Simulation summary

We ran r2SCAN+rVV10 on the (010) surface of Co1 Cu1 Ge2 Zr2 (No. 26) and found that its work function is 3.45 eV.
When the (311) surface of Fe4 Sc1 Zr1 (No. 216) is calculated with the study of adsorption in BEEF-vdW (on RPBE's structures), the BEEF-vdW ensemble uncertainty in the H adsorption energy is 0.06 eV, the BEEF-vdW ensemble uncertainty in the S adsorption energy is 0.22 eV and the Bayesian error estimate (BEEF-vdW) for the difference in hydrogen and sulfur adsorption energies is 0.24 eV.
We ran hybrid DFT (HSE06) on NaAg3HfS4 (P-43m) and found that its computed min. direct gap is 2.97 eV, its crystallographic density Dx is 4.66 g/cm3 and its energy relative to competing phases is 21 meV per atom.
We ran DFT (r2SCAN) on O4 Pb1 Zr1 (No. 18) and found that its formation energy per atom is -2.32 eV per atom.